First-principles data

Cu₃Se₄Si (I4̄2m, no. 121) by phonons alone in r²SCAN, at 300 K -> mean free path of conduction electrons at room temperature with the r2SCAN meta-GGA 5.8 nm
B₆Ti₅ (Cmmm, no. 65) by phonons alone in r²SCAN, at 300 K -> mean free path of conduction electrons at room temperature with the r2SCAN meta-GGA 9.0 nm
As₂W (C2/m, no. 12) by phonons alone in r²SCAN, at 300 K -> mean free path of conduction electrons at room temperature with the r2SCAN meta-GGA 3.8 nm
eta-Hf₃N₂ (R3̄m, no. 166) by phonons alone in r²SCAN, at 300 K -> mean free path of conduction electrons at room temperature with the r2SCAN meta-GGA 7.3 nm
Nd5GeSe4 (I4/m) by phonons alone in r²SCAN, at 300 K -> mean free path of conduction electrons at room temperature with the r2SCAN meta-GGA 6.9 nm
Zr6C5 (C2/m) by phonons alone in r²SCAN, at 300 K -> mean free path of conduction electrons at room temperature with the r2SCAN meta-GGA 11.2 nm
Hf₄N₄Y (I4/m, no. 87) by phonons alone in r²SCAN, at 300 K -> mean free path of conduction electrons at room temperature with the r2SCAN meta-GGA 6.9 nm
InSnTe2 (R-3m) by phonons alone in r²SCAN, at 300 K -> mean free path of conduction electrons at room temperature with the r2SCAN meta-GGA 3.5 nm
CaIn (I4/mmm, no. 139) by phonons alone in r²SCAN, at 300 K -> mean free path of conduction electrons at room temperature with the r2SCAN meta-GGA 9.3 nm
AlLiPd₆ (Fm3̄m, no. 225) by phonons alone in r²SCAN, at 300 K -> mean free path of conduction electrons at room temperature with the r2SCAN meta-GGA 5.5 nm
MgCd (Pmma) by phonons alone in r²SCAN, at 300 K -> mean free path of conduction electrons at room temperature with the r2SCAN meta-GGA 21.7 nm
AcGa₂Ir₃ (P6/mmm, no. 191) by phonons alone in r²SCAN, at 300 K -> mean free path of conduction electrons at room temperature with the r2SCAN meta-GGA 6.0 nm
As₂BaCu₃ (C2/m, no. 12) by phonons alone in r²SCAN, at 300 K -> mean free path of conduction electrons at room temperature with the r2SCAN meta-GGA 5.7 nm
CaInPd (Pnma, no. 62) by phonons alone in r²SCAN, at 300 K -> mean free path of conduction electrons at room temperature with the r2SCAN meta-GGA 9.8 nm
CaIrSi3 (I4mm) by phonons alone in r²SCAN, at 300 K -> mean free path of conduction electrons at room temperature with the r2SCAN meta-GGA 5.2 nm
YPt2In (P63/mmc) by phonons alone in r²SCAN, at 300 K -> mean free path of conduction electrons at room temperature with the r2SCAN meta-GGA 6.9 nm
Sn₂Ti (Fddd, no. 70) by phonons alone in r²SCAN, at 300 K -> mean free path of conduction electrons at room temperature with the r2SCAN meta-GGA 3.0 nm
Al₄CaCu (Cmcm, no. 63) by phonons alone in r²SCAN, at 300 K -> mean free path of conduction electrons at room temperature with the r2SCAN meta-GGA 12.5 nm
BaZn (Pm3̄m, no. 221) by phonons alone in r²SCAN, at 300 K -> mean free path of conduction electrons at room temperature with the r2SCAN meta-GGA 5.2 nm
Dy₃La₂Pt₄ (P2₁/c, no. 14) by phonons alone in r²SCAN, at 300 K -> mean free path of conduction electrons at room temperature with the r2SCAN meta-GGA 2.0 nm
BiCHf₂ (R3̄m, no. 166) by phonons alone in r²SCAN, at 300 K -> mean free path of conduction electrons at room temperature with the r2SCAN meta-GGA 4.7 nm
Y5SiS4 (I4/m) by phonons alone in r²SCAN, at 300 K -> mean free path of conduction electrons at room temperature with the r2SCAN meta-GGA 8.1 nm
HoPtSi (Pnma, no. 62) by phonons alone in r²SCAN, at 300 K -> mean free path of conduction electrons at room temperature with the r2SCAN meta-GGA 6.3 nm
AlAu₂Zr₃ (Fd3̄m, no. 227) by phonons alone in r²SCAN, at 300 K -> mean free path of conduction electrons at room temperature with the r2SCAN meta-GGA 1.8 nm
Pd13Te3 (Fd-3m) by phonons alone in r²SCAN, at 300 K -> mean free path of conduction electrons at room temperature with the r2SCAN meta-GGA 3.6 nm
C₄Hf₄Zr (C2/m, no. 12) by phonons alone in r²SCAN, at 300 K -> mean free path of conduction electrons at room temperature with the r2SCAN meta-GGA 11.6 nm
Sc2Cd3In3 (Pmmm) by phonons alone in r²SCAN, at 300 K -> mean free path of conduction electrons at room temperature with the r2SCAN meta-GGA 11.6 nm
In₃MgSr (I4̄m2, no. 119) by phonons alone in r²SCAN, at 300 K -> mean free path of conduction electrons at room temperature with the r2SCAN meta-GGA 14.3 nm
Ca₂GeZn₅ (P2₁/m, no. 11) by phonons alone in r²SCAN, at 300 K -> mean free path of conduction electrons at room temperature with the r2SCAN meta-GGA 7.5 nm
Hf3C2N (Immm) by phonons alone in r²SCAN, at 300 K -> mean free path of conduction electrons at room temperature with the r2SCAN meta-GGA 12.7 nm
AlNZr₂ MAX phase by phonons alone in r²SCAN, at 300 K -> mean free path of conduction electrons at room temperature with the r2SCAN meta-GGA 7.0 nm
BHf₄N₂ (Cmcm, no. 63) by phonons alone in r²SCAN, at 300 K -> mean free path of conduction electrons at room temperature with the r2SCAN meta-GGA 5.4 nm